DFT results

compound	symmetry	case	theory	remark	result
B2 ScAl	#221	-	DFT-LDA	-	DOS near EF (about ±0.4 eV) 0.486 states/eV per atom
Sc₂MnFeAu₈	#139	-	HSE	-	DOS near EF (about ±0.4 eV) 0.299 states/eV per atom; electron spin polarization in an energy window around EF 0.32 %; maximum local spin moment 4.541 μ_B
GaSbS2	P2/c	-	optB88-vdW	-	DOS near EF (about ±0.4 eV) 0.135 states/eV per atom
Mn₂B	#140	-	DFT-LDA	-	DOS near EF (about ±0.4 eV) 0.987 states/eV per atom
Al8N5P3	P3m1	-	GGA-PBEsol	-	DOS near EF (about ±0.4 eV) 0.082 states/eV per atom; isotropic shear modulus μ (Hill approximation) 55.46 GPa; Young's modulus (Voigt–Reuss–Hill average) 145.3 GPa; single-crystal elastic constant C11 210.5 GPa; single-crystal elastic constant C12 70.68 GPa; single-crystal elastic constant C13 89.14 GPa
La₆P₄TeSe	#12	-	r2SCAN+SOC	-	DOS near EF (about ±0.4 eV) 0.336 states/eV per atom; excess enthalpy over a mechanical mixture of Immm La₃P₂Te and Immm La₃P₂Se 2.240 meV per atom
Si₄As₇N	#146	-	HSEsol	-	DOS near EF (about ±0.4 eV) 0.118 states/eV per atom
Ti3Ta3C4N2	P4mm	-	r²SCAN	-	DOS near EF (about ±0.4 eV) 0.340 states/eV per atom
LaZnP	#63	-	r2SCAN+SOC	-	DOS near EF (about ±0.4 eV) 0.369 states/eV per atom
Hf2TaZr3N6	R32	-	r2SCAN+SOC	-	DOS near EF (about ±0.4 eV) 0.291 states/eV per atom
HfNb₃Ru₂N₆	#156	-	GGA-PBEsol	-	DOS near EF (about ±0.4 eV) 0.561 states/eV per atom
Ru₅Si	#10	-	GGA-PBEsol	-	DOS near EF (about ±0.4 eV) 1.034 states/eV per atom
WRu₃Si₂	#123	-	HISS	-	DOS near EF (about ±0.4 eV) 0.256 states/eV per atom
BaSrFe2O6	Fm-3m	-	GGA-PBEsol	-	DOS near EF (about ±0.4 eV) 0.244 states/eV per atom; electron spin polarization in an energy window around EF -27.95 %; isotropic shear modulus μ (Hill approximation) 101.7 GPa; Young's modulus (Voigt–Reuss–Hill average) 252.8 GPa; ω_max(Γ) of the simulation cell 516.3 1/cm; maximum local spin moment 2.743 μ_B
MoPt₃	#194	-	r2SCAN-L	-	DOS near EF (about ±0.4 eV) 0.810 states/eV per atom
Mg₂CdSc₆In₃	#12	+2.4% (100) biaxial strain	AM05	-	DOS near EF (about ±0.4 eV) 0.916 states/eV per atom
CaMnRhAsP	Imm2	-	optB86b-vdW	-	DOS near EF (about ±0.4 eV) 0.542 states/eV per atom
Zr₃PtSe₈	#164	at 1.5 GPa	optB86b-vdW	-	DOS near EF (about ±0.4 eV) 0.190 states/eV per atom
ordered Mo₀.₅W₀.₅Pt₄	#83	-	AM05	-	DOS near EF (about ±0.4 eV) 0.875 states/eV per atom
La₂HfZrGe₂	#12	-	r2SCAN+SOC	-	DOS near EF (about ±0.4 eV) 1.173 states/eV per atom
SrCaNi₂Si₂	#99	-	HSE	-	DOS near EF (about ±0.4 eV) 0.515 states/eV per atom; ω_max(Γ) of the simulation cell 317.4 1/cm
Ir4Pt2NiRhAl4	I4mm	-	DFT-LDA	-	DOS near EF (about ±0.4 eV) 0.851 states/eV per atom; excess enthalpy over a mechanical mixture of P4mm Ir₂PtNiAl₂ and P4mm Ir₂PtRhAl₂ 18.70 meV per atom
Pd₂AgZn	#2	-	r2SCAN+SOC	-	DOS near EF (about ±0.4 eV) 0.406 states/eV per atom
Pt₄Zn₆LiAu	#139	-	TM	-	DOS near EF (about ±0.4 eV) 0.226 states/eV per atom
YZn₂	#74	-	HSE	-	DOS near EF (about ±0.4 eV) 0.497 states/eV per atom; isotropic shear modulus μ (Hill approximation) 44.76 GPa; Young's modulus (Voigt–Reuss–Hill average) 109.8 GPa; ω_max(Γ) of the simulation cell 195.6 1/cm; Poisson's ratio (Voigt–Reuss–Hill average) 0.227; aggregate compressional wave velocity VP 4.601 km/s
CsCl-type FeSi	-	-	DFT-LDA	doubtful: the average over energy may be far from the value at the Fermi level itself, and can even change the other way	DOS near EF (about ±0.4 eV) 0.477 states/eV per atom
SnCSi₆	#8	-	HISS	-	DOS near EF (about ±0.4 eV) 0.054 states/eV per atom
CaSr₂InO	#123	-	GGA-PBEsol	-	DOS near EF (about ±0.4 eV) 0.523 states/eV per atom; ω_max(Γ) of the simulation cell 380.1 1/cm
Zr₈Pt₂AgAu	#139	-2.4% (100) biaxial strain	HSE	-	DOS near EF (about ±0.4 eV) 0.458 states/eV per atom; strain energy Es 14.26 meV per atom; average in-plane normal stress (+ tensile, − compressive) -4.713 GPa
Y₂SiTe	#12	-	GGA-PBEsol	-	DOS near EF (about ±0.4 eV) 0.318 states/eV per atom
G-phase MnAl₁₂	-	-	HSE	-	DOS near EF (about ±0.4 eV) 0.213 states/eV per atom
PdTeSe	#14	+1.6% [010] uniaxial strain	HSE	-	DOS near EF (about ±0.4 eV) 0.431 states/eV per atom